Calculated properties

We ran r2SCAN+rVV10 and r2SCAN on TaAgRb₂S₄ (space group Fddd) and found that its vibrational frequency with the highest IR intensity is 397 cm⁻¹, its IR intensity of the most intense mode is 395 km/mol, its IR intensity summed over all modes is 1100 km/mol and its highest LO frequency of the IR-active modes is 423 cm⁻¹.

We ran r2SCAN+rVV10 and r2SCAN on Sn₂Se₃S (space group P-1) and found that its vibrational frequency with the highest IR intensity is 156 cm⁻¹, its IR intensity of the most intense mode is 509 km/mol, its IR intensity summed over all modes is 1755 km/mol and its highest LO frequency of the IR-active modes is 304 cm⁻¹.

We ran r2SCAN+U and HSE06 on SrMn(PO4)2 (space group C2/m) and found that its vibrational frequency with the highest IR intensity is 897 cm⁻¹, its IR intensity of the most intense mode is 3662 km/mol, its IR intensity summed over all modes is 12404 km/mol and its highest LO frequency of the IR-active modes is 1194 cm⁻¹.

When CrH₂P₃O₁₀ (space group P2₁/c) is calculated with r2SCAN+U and HSE06, the vibrational frequency with the highest IR intensity is 3338 cm⁻¹, the IR intensity of the most intense mode is 2078 km/mol, the IR intensity summed over all modes is 15072 km/mol and the highest LO frequency of the IR-active modes is 3496 cm⁻¹.

We ran DFT-r2SCAN on Zr3SnO8 (space group I-42m) and found that its vibrational frequency with the highest IR intensity is 521 cm⁻¹, its IR intensity of the most intense mode is 3503 km/mol, its IR intensity summed over all modes is 13489 km/mol and its highest LO frequency of the IR-active modes is 746 cm⁻¹.

When Ga₂Mg₂Te₅ (space group P-3m1) is calculated with r2SCAN+rVV10 and r2SCAN, the vibrational frequency with the highest IR intensity is 204 cm⁻¹, the IR intensity of the most intense mode is 1232 km/mol, the IR intensity summed over all modes is 2399 km/mol and the highest LO frequency of the IR-active modes is 264 cm⁻¹.

When BiSiTe3 (space group P-31m) is calculated with r2SCAN+rVV10 and r2SCAN, the vibrational frequency with the highest IR intensity is 79 cm⁻¹, the IR intensity of the most intense mode is 646 km/mol, the IR intensity summed over all modes is 1391 km/mol and the highest LO frequency of the IR-active modes is 354 cm⁻¹.

When Pb3Cd3(BO3)4 (space group P63/m) is calculated with DFT-r2SCAN, the vibrational frequency with the highest IR intensity is 1199 cm⁻¹, the IR intensity of the most intense mode is 4621 km/mol, the IR intensity summed over all modes is 18673 km/mol and the highest LO frequency of the IR-active modes is 1355 cm⁻¹.

We ran r2SCAN+rVV10 and r2SCAN on Mg4TeSe2S (space group P-4m2) and found that its vibrational frequency with the highest IR intensity is 275 cm⁻¹, its IR intensity of the most intense mode is 746 km/mol, its IR intensity summed over all modes is 2485 km/mol and its highest LO frequency of the IR-active modes is 368 cm⁻¹.

When VCdCuO₄ (space group Cmcm) is calculated with DFT-r2SCAN, the vibrational frequency with the highest IR intensity is 707 cm⁻¹, the IR intensity of the most intense mode is 1527 km/mol, the IR intensity summed over all modes is 4766 km/mol and the highest LO frequency of the IR-active modes is 870 cm⁻¹.

We ran r2SCAN+U and HSE06 on Nb₃FeBi₆O₁₈ (space group P1) and found that its vibrational frequency with the highest IR intensity is 217 cm⁻¹, its IR intensity of the most intense mode is 3102 km/mol, its IR intensity summed over all modes is 41583 km/mol and its highest LO frequency of the IR-active modes is 875 cm⁻¹.

We ran r2SCAN+rVV10 and r2SCAN on Mg(HSeO₃)₂·4H₂O (space group C2/c) and found that its vibrational frequency with the highest IR intensity is 2894 cm⁻¹, its IR intensity of the most intense mode is 5478 km/mol, its IR intensity summed over all modes is 26370 km/mol and its highest LO frequency of the IR-active modes is 3509 cm⁻¹.

We ran r2SCAN+rVV10 and r2SCAN on MgSb₄Te₇ (space group P-3m1) and found that its vibrational frequency with the highest IR intensity is 60 cm⁻¹, its IR intensity of the most intense mode is 3443 km/mol, its IR intensity summed over all modes is 9893 km/mol and its highest LO frequency of the IR-active modes is 241 cm⁻¹.

We ran DFT-r2SCAN on Ge₂TeS (space group P2₁/m) and found that its vibrational frequency with the highest IR intensity is 110 cm⁻¹, its IR intensity of the most intense mode is 1202 km/mol, its IR intensity summed over all modes is 3163 km/mol and its highest LO frequency of the IR-active modes is 301 cm⁻¹.

When AlCaAsO (space group P6₃mc) is calculated with DFT-r2SCAN, the vibrational frequency with the highest IR intensity is 358 cm⁻¹, the IR intensity of the most intense mode is 1195 km/mol, the IR intensity summed over all modes is 2479 km/mol and the highest LO frequency of the IR-active modes is 794 cm⁻¹.

When Ga₂BaGe₂O₈ (space group C2/c) is calculated with DFT-r2SCAN, the vibrational frequency with the highest IR intensity is 771 cm⁻¹, the IR intensity of the most intense mode is 1368 km/mol, the IR intensity summed over all modes is 7159 km/mol and the highest LO frequency of the IR-active modes is 931 cm⁻¹.

When Na2CoSe2 (space group Ibam) is calculated with r2SCAN and HSE06, the vibrational frequency with the highest IR intensity is 210 cm⁻¹, the IR intensity of the most intense mode is 199 km/mol, the IR intensity summed over all modes is 767 km/mol and the highest LO frequency of the IR-active modes is 253 cm⁻¹.

We ran PBEsol+U on Mo₇La₇O₃₀ (space group R-3) and found that its vibrational frequency with the highest IR intensity is 590 cm⁻¹, its IR intensity of the most intense mode is 7355 km/mol, its IR intensity summed over all modes is 56942 km/mol and its highest LO frequency of the IR-active modes is 854 cm⁻¹.

We ran PBEsol+U on AgF₂ (space group Cmce) and found that its vibrational frequency with the highest IR intensity is 424 cm⁻¹, its IR intensity of the most intense mode is 307 km/mol, its IR intensity summed over all modes is 726 km/mol and its highest LO frequency of the IR-active modes is 498 cm⁻¹.

When In₂ZnMgF₆ (space group Fm-3m) is calculated with DFT-r2SCAN, the vibrational frequency with the highest IR intensity is 34 cm⁻¹, the IR intensity of the most intense mode is 1353 km/mol, the IR intensity summed over all modes is 3357 km/mol and the highest LO frequency of the IR-active modes is 449 cm⁻¹.

We ran r2SCAN+rVV10 and r2SCAN on Mg2CdZnSe4 (space group I-42m) and found that its vibrational frequency with the highest IR intensity is 283 cm⁻¹, its IR intensity of the most intense mode is 715 km/mol, its IR intensity summed over all modes is 1787 km/mol and its highest LO frequency of the IR-active modes is 334 cm⁻¹.

We ran r2SCAN+rVV10 and r2SCAN on TiGeTe₆ (space group C2/m) and found that its vibrational frequency with the highest IR intensity is 64 cm⁻¹, its IR intensity of the most intense mode is 436 km/mol, its IR intensity summed over all modes is 2339 km/mol and its highest LO frequency of the IR-active modes is 292 cm⁻¹.

We ran r2SCAN and HSE06 on Cu(BF4)F (space group C2/c) and found that its vibrational frequency with the highest IR intensity is 1080 cm⁻¹, its IR intensity of the most intense mode is 786 km/mol, its IR intensity summed over all modes is 2769 km/mol and its highest LO frequency of the IR-active modes is 1190 cm⁻¹.

We ran DFT-r2SCAN on AlGa₇P₈ (space group F-43m) and found that its vibrational frequency with the highest IR intensity is 357 cm⁻¹, its IR intensity of the most intense mode is 3313 km/mol, its IR intensity summed over all modes is 5427 km/mol and its highest LO frequency of the IR-active modes is 448 cm⁻¹.

We ran r2SCAN+rVV10 and r2SCAN on ZnMgSe₂ (space group P-4m2) and found that its vibrational frequency with the highest IR intensity is 285 cm⁻¹, its IR intensity of the most intense mode is 342 km/mol, its IR intensity summed over all modes is 919 km/mol and its highest LO frequency of the IR-active modes is 351 cm⁻¹.

When NbGaCa₂O₆ (space group C2/m) is calculated with DFT-r2SCAN, the vibrational frequency with the highest IR intensity is 264 cm⁻¹, the IR intensity of the most intense mode is 1810 km/mol, the IR intensity summed over all modes is 11681 km/mol and the highest LO frequency of the IR-active modes is 788 cm⁻¹.

When Cd2Si2AsP3 (space group C2) is calculated with DFT-r2SCAN, the vibrational frequency with the highest IR intensity is 475 cm⁻¹, the IR intensity of the most intense mode is 692 km/mol, the IR intensity summed over all modes is 2893 km/mol and the highest LO frequency of the IR-active modes is 497 cm⁻¹.

We ran r2SCAN+U and HSE06 on CrInF₆ (space group R-3) and found that its vibrational frequency with the highest IR intensity is 536 cm⁻¹, its IR intensity of the most intense mode is 1203 km/mol, its IR intensity summed over all modes is 2490 km/mol and its highest LO frequency of the IR-active modes is 669 cm⁻¹.

We ran DFT-r2SCAN on SrCaO₄ (space group C2) and found that its vibrational frequency with the highest IR intensity is 248 cm⁻¹, its IR intensity of the most intense mode is 426 km/mol, its IR intensity summed over all modes is 1747 km/mol and its highest LO frequency of the IR-active modes is 886 cm⁻¹.

We ran DFT-r2SCAN on BiMgO₅As (space group P-1) and found that its vibrational frequency with the highest IR intensity is 531 cm⁻¹, its IR intensity of the most intense mode is 751 km/mol, its IR intensity summed over all modes is 5646 km/mol and its highest LO frequency of the IR-active modes is 899 cm⁻¹.

When beta-ReCl₄ is calculated with r2SCAN+rVV10 and HSE06, the vibrational frequency with the highest IR intensity is 371 cm⁻¹, the IR intensity of the most intense mode is 191 km/mol, the IR intensity summed over all modes is 684 km/mol and the highest LO frequency of the IR-active modes is 395 cm⁻¹.

We ran DFT-r2SCAN on Ca₂Rb₂Si₃O₉ (space group Pc) and found that its vibrational frequency with the highest IR intensity is 936 cm⁻¹, its IR intensity of the most intense mode is 1096 km/mol, its IR intensity summed over all modes is 9592 km/mol and its highest LO frequency of the IR-active modes is 1089 cm⁻¹.